- Ti2SnN (space group R3m), (11-20) surface, 6.1 Å film: LDA work function 3.84 eV
- (1 0 0)-oriented AuCu2NiSn2 surface (space group No. 12), 13.0 Å film: HSE06 work function 4.53 eV
- (1 1 0)-oriented Ta4W3Mo4 surface (space group No. 12), 8.9 Å film: LDA work function 4.38 eV
- (10-10)-oriented Mg4Pt2PdAu surface (space group No. 166), 6.5 Å film: HSE06 work function 3.92 eV